{"formula": "CrMoSe4", "sg": "No. 187", "xc": "r²SCAN+rVV10", "shear modulus G [GPa]": 22.7, "Young's modulus [GPa]": 57.9, "ν": 0.27, "volumetric mass density [g/cm³]": 6.23, "B [GPa]": 31.7, "universal elastic anisotropy (AU)": 6.6}
{"formula": "ordered Mg0.5Cd0.5Se0.5S0.5", "sg": "No. 160", "xc": "r²SCAN+rVV10", "shear modulus G [GPa]": 16.9, "Young's modulus [GPa]": 46.1, "ν": 0.36, "volumetric mass density [g/cm³]": 4.05, "B [GPa]": 55.9, "universal elastic anisotropy (AU)": 1.4}
{"formula": "K8SnSb4", "sg": "Fd-3m", "xc": "r²SCAN+rVV10", "shear modulus G [GPa]": 8.5, "Young's modulus [GPa]": 21.5, "ν": 0.27, "volumetric mass density [g/cm³]": 2.86, "B [GPa]": 15.5, "universal elastic anisotropy (AU)": 0.38}
{"formula": "LaPdAsO", "sg": "No. 129", "xc": "r2SCAN", "shear modulus G [GPa]": 39.6, "Young's modulus [GPa]": 104, "ν": 0.31, "volumetric mass density [g/cm³]": 7.45, "B [GPa]": 87.9, "universal elastic anisotropy (AU)": 0.51}
{"formula": "VRu3Si2", "sg": "No. 123", "xc": "r2SCAN", "shear modulus G [GPa]": 127, "Young's modulus [GPa]": 329, "ν": 0.30, "volumetric mass density [g/cm³]": 8.94, "B [GPa]": 273, "universal elastic anisotropy (AU)": 0.18}
{"formula": "CaB3O4(OH)3", "sg": "No. 14", "xc": "r2SCAN", "shear modulus G [GPa]": 38.6, "Young's modulus [GPa]": 97.7, "ν": 0.27, "volumetric mass density [g/cm³]": 2.57, "B [GPa]": 64.0, "universal elastic anisotropy (AU)": 1.8}
{"formula": "C12H6N4", "sg": "No. 2", "xc": "r²SCAN+rVV10", "shear modulus G [GPa]": 7.2, "Young's modulus [GPa]": 18.9, "ν": 0.31, "volumetric mass density [g/cm³]": 1.51, "B [GPa]": 11.1, "universal elastic anisotropy (AU)": 12}
{"formula": "Sc6C2PS3", "sg": "C2/m", "xc": "r2SCAN", "shear modulus G [GPa]": 87.7, "Young's modulus [GPa]": 211, "ν": 0.20, "volumetric mass density [g/cm³]": 3.58, "B [GPa]": 119, "universal elastic anisotropy (AU)": 0.08}
{"formula": "Sc6Ni5Ga", "sg": "No. 65", "xc": "r2SCAN", "shear modulus G [GPa]": 44.3, "Young's modulus [GPa]": 117, "ν": 0.32, "volumetric mass density [g/cm³]": 5.43, "B [GPa]": 111, "universal elastic anisotropy (AU)": 0.08}
{"formula": "CaYCu2Ge2", "sg": "No. 164", "xc": "r2SCAN", "shear modulus G [GPa]": 40.4, "Young's modulus [GPa]": 103, "ν": 0.27, "volumetric mass density [g/cm³]": 5.57, "B [GPa]": 67.8, "universal elastic anisotropy (AU)": 1.1}
{"formula": "Ca2LaScSe4", "sg": "No. 10", "xc": "r²SCAN+rVV10", "shear modulus G [GPa]": 40.1, "Young's modulus [GPa]": 100, "ν": 0.25, "volumetric mass density [g/cm³]": 4.84, "B [GPa]": 65.8, "universal elastic anisotropy (AU)": 1.2}
{"formula": "AuSbSe3", "sg": "No. 12", "xc": "r²SCAN+rVV10", "shear modulus G [GPa]": 13.3, "Young's modulus [GPa]": 34.2, "ν": 0.29, "volumetric mass density [g/cm³]": 6.85, "B [GPa]": 24.3, "universal elastic anisotropy (AU)": 3.4}